Simulation summary

## Ag2NpBr5 (space group P1)
r2SCAN+rVV10 results
valence band effective density of states Nv at room temperature: 4.9e+20 per cm³
energy separation to the next valence band of the same spin: 0.06 eV
energy offset to the valence-band maximum of the other spin channel: 0.78 eV